formula & symmetry & case & functional & remark & min. ΔV_Voronoi/V_bulk, B core [%] & upper limit of the per-atom Voronoi volume change with respect to the perfect crystal, B core [%] \\
\hline
cubic boron monoarsenide (BAs) & F4̄3m, #216 & intrinsic Frank partial, Burgers vector 1/3⟨111⟩, line along ⟨110⟩, fault plane (111), core structure: 5/7 ring, with every atom fourfold, dipole array with cores 14 Å apart & r²SCAN & not checked against measurements & -16.2 & 11.1 \\